First-principles data

crystal & symmetry & system & functional & result \\
\hline
Cu & Fm-3m & sulfur interstitial at the 60-degree dislocation with a 1/2⟨110⟩ Burgers vector, Burgers vector 1/2⟨110⟩, line along ⟨110⟩, glide plane (111), one defect per 7.6 Å of line & DFT-PBEsol & distance from S to its nearest atom (at the core) 2.15 Å; Löwdin charge of S (at the core) -0.66 e; distance of its best site from the core's centre 2.6 Å; excess Voronoi volume of its best site in the clean core 2.1 % \\
GaAs (gallium arsenide) & F-43m & S substituting for As at the As core of a 90° Shockley partial, Burgers vector 1/6⟨112⟩, line along ⟨110⟩, glide plane (111), core structure: glide set, with the double-period reconstruction, one defect per 16.0 Å of line & DFT-r2SCAN & distance from S to its nearest atom (in the bulk, charge +1) 2.49 Å; Löwdin charge of S (in the bulk, charge +1) -0.10 e \\